First-principles data

With DFT (LDA), we obtain for Hf4C3N [Pm-3m] an electronic density of states near the Fermi level (within about 0.2 eV) of 0.180 states/eV per atom. Calculations on cobalt monoaluminide (CoAl) [Pmm2] (uniaxial ε_[001] = -2.25%, ε⊥ = 0) with DFT-PBE yield an electronic density of states near the Fermi level (within about 0.2 eV) of 0.761 states/eV per atom, a spin polarization near the Fermi level of -39.98 % and a highest spin moment of any atom of 1.202 μB. Calculations on trilithium antimonide (Li3Sb) [Pm-3m] with DFT (LDA) (remark: doubtful) yield an electronic density of states near the Fermi level (within about 0.2 eV) of 0.442 states/eV per atom and an average Fermi velocity of 5.683 10⁵ m/s. With DFT (LDA), we obtain for ZnInGe [F-43m] (lattice fixed to that of LiInGe) an electronic density of states near the Fermi level (within about 0.2 eV) of 0.478 states/eV per atom and an average Fermi velocity of 9.772 10⁵ m/s. Calculations on SnWS2Se2 [P2/m] (at p = 4 GPa) with optB88-vdW yield an electronic density of states near the Fermi level (within about 0.2 eV) of 0.404 states/eV per atom. Calculations on W6NiZn [Pm-3] (lattice fixed to that of Ta6NiZn) with DFT-PBE yield an electronic density of states near the Fermi level (within about 0.2 eV) of 0.924 states/eV per atom. Calculations on TiMoCN [P3m1] (-3.6% (10-10) biaxial strain) with DFT-PBEsol (remark: doubtful: the k-mesh, or the interpolation on it, may be too coarse) yield an electronic density of states near the Fermi level (within about 0.2 eV) of 0.358 states/eV per atom. With DFT-PBE, we obtain for La2RuMnO6 [Fm-3m] an electronic density of states near the Fermi level (within about 0.2 eV) of 0.289 states/eV per atom, a spin polarization near the Fermi level of -24.62 % and a highest spin moment of any atom of 2.818 μB. Calculations on Pt3Zn5 [Pmm2] ((001) biaxial strain, ε∥ = +1.5%, ε⊥ = 0) with DFT-PBE yield an electronic density of states near the Fermi level (within about 0.2 eV) of 0.343 states/eV per atom, an energy relative to the unstrained structure of 5.754 meV per atom and a mean in-plane stress (negative in compression) of 4.242 GPa. Calculations on Pd3Cu [Cmmm] (+1.6% (001) biaxial strain) with DFT-PBEsol yield an electronic density of states near the Fermi level (within about 0.2 eV) of 1.128 states/eV per atom, an average Fermi velocity of 3.334 10⁵ m/s and a mean in-plane stress (negative in compression) of 4.947 GPa. With optB88-vdW, we obtain for TaCu [C2/m] ((010) biaxial strain, ε∥ = +2%, ε⊥ = 0) an electronic density of states near the Fermi level (within about 0.2 eV) of 0.705 states/eV per atom, an energy relative to the unstrained structure of 14.39 meV per atom and a mean in-plane stress (negative in compression) of 7.108 GPa. Calculations on PbTi2HfO6 [P4/mmm] with WC yield an electronic density of states near the Fermi level (within about 0.2 eV) of 0.291 states/eV per atom.